Calculated properties

MgSc<sub>2</sub>Se<sub>4</sub> (magnesium scandium selenide) (space group #111)
functional: r²SCAN
electron effective mass m*: 1.40 m0

Hf<sub>2</sub>PtNiSi<sub>4</sub> (space group #6), -1.5% (001) biaxial strain
functional: PET-OMat-S (machine-learned potential)
ΔE vs. the undeformed cell: 4.373 meV/atom
average in-plane stress (σ<sub>xx</sub> + σ<sub>yy</sub>)/2 (tensile > 0): -3.056 GPa

IrRhGe<sub>4</sub> (space group #123)
functional: r²SCAN
mean atomic volume: 17 Å3/atom

Ti<sub>2</sub>In<sub>3</sub> (space group #43)
functional: PET-OMat-S (machine-learned potential)
shear modulus (VRH average): 29.90 GPa
Hill Young's modulus E<sub>H</sub>: 79.52 GPa
Poisson's ratio (Voigt–Reuss–Hill average): 0.330
speed of sound (longitudinal, polycrystalline): 4.064 km/s
transverse wave speed c<sub>T</sub> in a polycrystalline solid: 2.049 km/s
Θ<sub>D</sub> (elastic): 249.8 K

Cu<sub>2</sub>Zn<sub>2</sub>F<sub>7</sub> (space group #12)
functional: SevenNet-l3i5 (machine-learned potential)
remark: doubtful: the cell is unstable against strain in DFT
shear modulus (VRH average): 8.52 GPa
Hill Young's modulus E<sub>H</sub>: 23.18 GPa
Poisson's ratio (Voigt–Reuss–Hill average): 0.360
speed of sound (longitudinal, polycrystalline): 3.103 km/s
transverse wave speed c<sub>T</sub> in a polycrystalline solid: 1.452 km/s
Θ<sub>D</sub> (elastic): 199.1 K

C8O4Te2 (space group Pca21)
functional: rVV10
bulk modulus B: 16 GPa

ZnTe (zinc telluride) (space group #194)
functional: PBEsol+D3
density of electronic states g(E) within roughly 0.2 eV on either side of the Fermi level: 0.273 states/eV per atom
average Fermi velocity: 6.163 10⁵ m/s
total energy with respect to the P63mc structure (form 1): 222.8 meV/atom

cubic perovskite SrNbO3 (space group Pm-3m), +2% biaxial strain in the (001) plane
functional: r²SCAN
remark: doubtful
ΔE vs. the undeformed cell: 11.21 meV/atom